First-principles data

According to GGA-PBEsol, fluorite-type SrCl2 in Fm-3m has an average ε_∞ of 3.018, a static refractive index n(0) averaged over directions of 1.737 and a birefringence (n_e − n_o) of 0.000. When it is measured, the electronic permittivity is 2.72 (fluorite, low temperature) and the refractive index is 1.6.

At the MACE-MPA-0 (machine-learned potential) level, Al4As2PSb in R3m, #160 shows a C44 of 29.68 GPa, a polycrystalline Poisson's ratio ν (Hill average) of 0.311, a Vickers hardness H_V from an empirical formula of 4.935 GPa, an isotropic aggregate V_P of 5.785 km s⁻¹, a transverse wave speed c_T in a polycrystalline solid of 3.030 km s⁻¹ and a θ_D from elastic constants of 350.1 K.